First-principles data

When NbV₄W₃ [Pmmm] is calculated with r²SCAN, the volume is 14.7 Å³ per atom. When Sc₂MgAl [P4/mmm] is calculated with r²SCAN, the electrons per atom (filled shells, Sc 3d) is 2.0, the band centre from the Fermi level (filled shells, Sc 3d) is -1.30 eV, the electrons per atom (filled shells, Al 3p) is 2.5 and the band centre from the Fermi level (filled shells, Al 3p) is -2.47 eV. When Hf₂Mo₃Al₄ [Fmmm] is calculated with r²SCAN, the colour CIELAB (L*) is 80, the colour CIELAB (a*) is 1, the colour CIELAB (b*) is -2 and the colour CIELAB (C*) is 2. We ran r²SCAN on ScZr₂In [Cmcm] and found that its mean Bader charge (Sc) is 1.19 e, its mean Bader charge (Zr) is 0.24 e and its mean Bader charge (In) is -1.68 e.